{"formula": "Nb₃B₄", "sg": "Immm", "case": "sheared by +1.5% between the [010] and [100] axes", "xc": "LDA", "D(E) averaged from about 0.2 eV below to about 0.2 eV above EF [states/eV per atom]": 0.297}
{"formula": "Y₃Tl", "sg": "Pm3̄m", "case": "+1.5% biaxial strain parallel to (111)", "xc": "LDA", "D(E) averaged from about 0.2 eV below to about 0.2 eV above EF [states/eV per atom]": 1.373, "Fermi-surface average of vF [10⁵ m/s]": 2.427, "strain energy [meV per atom]": 4.021, "average in-plane normal stress (+ tensile, − compressive) [GPa]": 1.591}
{"formula": "Y₃ScGa₂Se₆", "sg": "Cm", "xc": "r2SCAN+SOC", "calculated bandgap energy [eV]": 0.00}
{"formula": "EuOBr (europium oxybromide)", "sg": "P4/nmm", "case": "uniaxial [001] strain of +1.6%", "xc": "rev-vdW-DF2+SOC", "D(E) averaged from about 0.2 eV below to about 0.2 eV above EF [states/eV per atom]": 1.753, "max. atomic spin moment ms [μ_B]": 6.033, "maximum absolute local orbital moment [μ_B]": 1.115}
{"formula": "SrAg4Zn", "sg": "P-6m2", "xc": "SevenNet-0 (machine-learned potential)", "arithmetic mean of the Voigt and Reuss shear moduli [GPa]": 16.35, "polycrystalline Young's modulus (Hill) [GPa]": 44.91, "elastic tensor component C11 [GPa]": 76.46, "elastic tensor component C12 [GPa]": 43.04, "elastic tensor component C13 [GPa]": 48.99, "elastic tensor component C33 [GPa]": 106.9}
{"formula": "AgAuB₂S₄", "sg": "I4̄", "xc": "HSE12", "calculated bandgap energy [eV]": 2.98}
{"formula": "YVNi₂Sn₂", "sg": "R3m", "xc": "MACE-MPA-0 (machine-learned potential)", "B0 [GPa]": 92}
{"formula": "Pb₃Sc₂O₆", "sg": "I4/mmm", "xc": "DD-RSH-CAM", "calculated Eg^dir [eV]": 2.513}
{"formula": "Pb₂CdO₃", "sg": "I4/mmm", "xc": "r²SCAN", "volume [Å³/atom]": 17.2}
{"formula": "ordered In₀.₅Ga₀.₅As₀.₂₅Sb₀.₇₅", "sg": "R3̄m", "case": "uniaxial [0001] strain of -0.75%", "xc": "r²SCAN", "average transverse strain [%]": 0.287}
{"formula": "Pu₂O₃ (plutonium sesquioxide)", "sg": "P3̄m1", "case": "uniaxial [112̄0] strain of +3.6%", "xc": "SOGGA11", "remark": "doubtful", "calculated bandgap energy [eV]": 0.00}
{"formula": "YMgAsO", "sg": "P4/nmm", "xc": "r²SCAN", "remark": "without LO-TO splitting", "top zone-centre optical mode [cm^-1]": 470}